Simulation summary

monoclinic La$_{2}$Si$_{2}$O$_{7}$(1 1 0) [#12], 17.0 Å thick layer by r2SCAN meta-GGA → E$_{vac}$ − E$_{VBM}$ 5.6 eV
tetragonal Fe$_{2}$Al(1 1 0) [#141], 3.8 Å thick layer by HSE06 hybrid DFT (remark: doubtful) → spin polarization near the Fermi level 35.47 %
rhombohedral Ir$_{3}$Zn$_{2}$ [#166], Au at the Zn position ($\mathrm{Au_{Zn}}$), substituted fraction x = 1/14 by r2SCAN meta-GGA → average DOS within approximately ±0.4 eV of the Fermi level 0.684 states/eV per atom
Cs2MoF6 [P-3m1], K substituting for Cs, 1 in 6 by r²SCAN+D3(BJ) → net spin magnetic moment per cell 6 μ_B, maximum local spin moment 1.250 μ_B
Nb3V4Sn2 [P-3m1], neutral V vacancy (next to 1 V), 36-atom cell by DFT (PBEsol) → average DOS within approximately ±0.4 eV of the Fermi level 1.014 states/eV per atom, spin polarization near the Fermi level -0.87 %, net spin magnetic moment per cell 0.603 μ_B, maximum local spin moment 0.287 μ_B
spinel Lu$_{2}$FeS$_{4}$, Au at the Fe position ($\mathrm{Au_{Fe}}$), substituted fraction x = 1/4 by WC → average DOS within approximately ±0.4 eV of the Fermi level 0.366 states/eV per atom, spin polarization near the Fermi level -88.44 %, net spin magnetic moment per cell 12.99 μ_B, maximum local spin moment 3.421 μ_B
monoclinic Pd$_{8}$AgZn$_{2}$ [#12], neutral Ag-on-Pd antisite defect ($\mathrm{Ag_{Pd}}$) (site 1 of 4), 33 atoms/cell by WC → average DOS within approximately ±0.4 eV of the Fermi level 0.737 states/eV per atom
trigonal CrTiWN$_{3}$ [#156], neutral vacant W site ($\mathrm{Va_{W}}$), 24-atom host supercell, chemical potentials taken from the elemental phases by vdW-DF2 (remark: doubtful: it includes the strain energy of another functional's geometry) → ΔE$_{f}$ 0.3 eV
orthorhombic Pd$_{2}$Cu$_{7}$Al$_{2}$Sn [#44] by BEEF-vdW → theoretical band-gap energy 0.0 eV
orthorhombic Rb$_{2}$Zn$_{3}$S$_{4}$ [#72], neutral vacant Rb site ($\mathrm{Va_{Rb}}$), 36 atoms/cell by r2SCAN meta-GGA → maximum atomic displacement in the host lattice 0.355 angstrom
CdSiP2 [I-42d] by MS1 → theoretical band-gap energy 1.8 eV [measured: band gap = 2.1 eV (chalcopyrite, 300 K)]
Fe5Pt2PdNi2 [P4/mmm] by DFT (PBEsol) (remark: without LO-TO splitting) → highest phonon wavenumber at q = 0 (without LO–TO splitting) 280 cm⁻¹
tetragonal SrPbSe$_{2}$(1 1 0) [#123], 18.4 Å thick layer by vdW-DF3-opt2 (remark: doubtful: it includes the strain energy of another functional's geometry) → surface formation energy 0.3 J m⁻²
tetragonal ordered Cd$_{0.2}$Zn$_{0.8}$O [#82], P at the O position ($\mathrm{P_{O}}$) (next to 1 Cd and 3 Zn), substituted fraction x = 1/15 by DFT (PBEsol) → theoretical energy gap between occupied and unoccupied states 0.000 eV
triclinic In$_{6}$Ga$_{2}$P$_{3}$As$_{5}$ [#1], neutral vacant In site ($\mathrm{Va_{In}}$) (site 5 of 6), 32 atoms/cell by r²SCAN+D4 → theoretical width of the largest electronic gap close to E$_{F}$ 0.521 eV, theoretical energy gap between occupied and unoccupied states 0.000 eV
orthorhombic Sr$_{2}$AgCu$_{3}$P$_{4}$ [#21], Au at the Cu position ($\mathrm{Au_{Cu}}$) (5-fold site), substituted fraction x = 1/9 by r2SCAN meta-GGA → average DOS within approximately ±0.4 eV of the Fermi level 0.333 states/eV per atom
tetragonal Sc$_{5}$CoAg$_{4}$(1 1 0) [#123], 4.6 Å thick layer by HSE06 hybrid DFT → theoretical band-gap energy 0.0 eV
Sc3RuPt2 [P4/mmm] by r²SCAN+SOC → atomic volume 17 Å³ per atom
hexagonal ZrNi$_{3}$Ge$_{2}$(10-10) [#194], 6.8 Å thick layer by DFT-LDA (remark: doubtful: it includes the strain energy of another functional's geometry) → surface formation energy 2.4 J m⁻²
monoclinic OsRuFe$_{2}$P$_{4}$ [#6] by r2SCAN meta-GGA → isotropic Poisson ratio (VRH) 0.259, aggregate compressional wave velocity V$_{P}$ 6.622 km s⁻¹, polycrystalline transverse sound velocity 3.776 km s⁻¹, θ$_{D}$ from the mean sound velocity 540.2 K
M'-type GdTaO$_{4}$, Hf at the Ta position ($\mathrm{Hf_{Ta}}$), 12.5% Hf substitution by r2SCAN meta-GGA → theoretical width of the largest electronic gap close to E$_{F}$ 4.381 eV, theoretical energy gap between occupied and unoccupied states 0.000 eV
HfTi2B4 [Immm] by r2SCAN meta-GGA → average DOS within approximately ±0.4 eV of the Fermi level 0.332 states/eV per atom
monoclinic Hg$_{3}$Zn$_{5}$FeSe$_{9}$ [#8], near pair by HSE12s (remark: doubtful) → theoretical width of the largest electronic gap close to E$_{F}$ 0.898 eV
monoclinic USeO$_{5}$ [#11] by HSE06+D3(BJ) (remark: doubtful) → conduction-band effective mass 5.86 m_e